{"formula": "BaTmAgSe3", "sg": "Cmcm, No. 63", "xc": "r²SCAN+rVV10", "energy separation between the two highest valence bands [eV]": 0.02}
{"formula": "Mg2AsI", "sg": "R-3m", "xc": "r²SCAN+rVV10", "electron effective mass m* [m0]": 0.28}
{"formula": "Zr2Fe2Ga", "sg": "P4/mbm, No. 127", "xc": "DFT-r2SCAN", "stiffness matrix element C11 [GPa]": 178, "stiffness matrix element C12 [GPa]": 58.2, "stiffness matrix element C13 [GPa]": 105, "stiffness matrix element C33 [GPa]": 136, "stiffness matrix element C44 [GPa]": 58.4, "stiffness matrix element C66 [GPa]": 56.9}
{"formula": "LaPtCuSn2", "sg": "P4/nmm, No. 129", "xc": "DFT-r2SCAN", "enthalpy of formation [eV/atom]": -0.77}
{"formula": "Ge(PO4)F", "sg": "Pnma, No. 62", "xc": "r²SCAN shifted to the HSE06 gap", "direct optical absorption onset E_onset at 1 μm⁻¹ [eV]": 6.46, "theoretical onset–gap separation (E_onset − E_gap) [eV]": 0.99, "direct optical absorption onset E_onset at 10 μm⁻¹ [eV]": 7.34, "direct absorption coefficient at 589 nm [per μm]": 0.00, "theoretical maximum power conversion efficiency of a 0.5 μm thick solar cell from direct absorption [%]": 0.0}
{"formula": "Sr3CrN3", "sg": "P63/m, No. 176", "xc": "DFT-r2SCAN", "reflectivity at 450 nm [%]": 24, "reflectivity at 550 nm [%]": 29, "reflectivity at 633 nm [%]": 24, "reflectivity at 650 nm [%]": 24}
{"formula": "Rb3ThU2O9", "sg": "P3m1, No. 156", "xc": "r²SCAN+U", "minimum U–O interatomic distance [Å]": 2.07, "minimum Th–O interatomic distance [Å]": 2.28, "minimum Rb–O interatomic distance [Å]": 3.08}
{"formula": "Cu2ZrBr6", "sg": "R-3, No. 148", "xc": "r²SCAN+rVV10 shifted to the HSE06 gap", "refractive index extrapolated to infinite wavelength": 2.22, "ion-clamped dielectric constant": 4.91, "n at 589 nm": 2.44, "optical anisotropy Δn in the long-wavelength limit": 0.206, "birefringence value (Δn) at λ = 589 nm": 0.324, "direct optical absorption onset E_onset at 1 μm⁻¹ [eV]": 2.77}